Calculated properties

With HSE06 on r2SCAN geometries, we obtain for an O atom (bonded to 3 Ga at 1.82 to 1.95 Å) (the lower in coupling of 2 such) in amorphous Ga-Zn oxide (Ga:Zn = 5:1) (defect-free, quenched sample 1) (remark: such values missed their lab check; a learned potential made the glass) a ¹⁷O quadrupolar coupling constant C_Q of 5.81 MHz.